Calculated properties

Ba6O12V2Zn [C2/m, #12] / DFT-r2SCAN / largest spin moment on one atom 0.000 μB
PbS4W [I41/a, #88] / PET-OMAD-S (machine-learned potential) / volume 24.5 Å³ per atom
ceria (CeO2), (111) in-plane biaxial strain of -1% / SevenNet-0 (machine-learned potential) / energy relative to the unstrained cell 1.728 meV/atom / mean in-plane stress, positive in tension -2.071 GPa
GeHfMg2O6 [Cc, #9] / DFT-PBE / formation energy -2.54 eV per atom
HfN6Ti5 [C2/m, #12] / LAK / volume 10.2 Å³ per atom
NbO6Pb2Sc [Pmm2, #25] / DFT-r2SCAN (remark: doubtful) / hole mass (harmonic mean over directions) 0.629 m_e
Cu6GaGe [Pmm2] / PET-OMAD-S (machine-learned potential) / formation energy -0.08 eV per atom
Ag3Al5 [P4/mmm], +2% biaxial strain in the (001) plane / PET-OMAD-S (machine-learned potential) / volume 16.7 Å³ per atom
2H-MoTe2 [P63/mmc], +2% biaxial strain in the (0001) plane / rev-vdW-DF2 / energy relative to the unstrained cell 8.881 meV/atom / mean in-plane stress, positive in tension 2.807 GPa
HgS2SeZn2 [Cm, #8] / Stillinger-Weber (force field) / volume 22.6 Å³ per atom
BaH6Pb [R-3m, #166], pressure: 16 GPa / WC / volume 10.1 Å³ per atom
potassium aluminum molybdate [P-3m1, #164], (0001) in-plane biaxial strain of +1.2% / DFT-PBE / volume 16.9 Å³ per atom
Ba3Ti2SnO9 [Amm2], +1.6% uniaxial strain along [001] / r²SCAN+rVV10 / calculated smallest direct gap 2.981 eV
Mo3WS8 [Imm2], +1.5% biaxial strain in the (010) plane / GFN1-xTB (tight binding) (remark: doubtful: it relaxed to a cell whose proportions differ from the given one's by over 8%) / hole mass (harmonic mean over directions) 0.882 m_e / energy relative to the unstrained cell 4.815 meV/atom / mean in-plane stress, positive in tension 2.864 GPa
AlC4SiTi6 [P-6m2, #187], (0001) in-plane biaxial strain of +2% / DFT-PBE (remark: doubtful: the average over energy may be far from the value at the Fermi level itself, and can even change the other way) / density of states within about 0.4 eV of the Fermi level 0.318 states/eV per atom
LaZn2 [P6/mmm, #191] / DFT-PBEsol / lattice constant a 4.605 Å / lattice constant c 3.506 Å / density 6.953 g/cm³ / mean distance to the nearest neighbour 2.834 Å / shortest distance from Zn to its first shell of neighbours 2.659 Å / longest distance from Zn to its first shell of neighbours 2.659 Å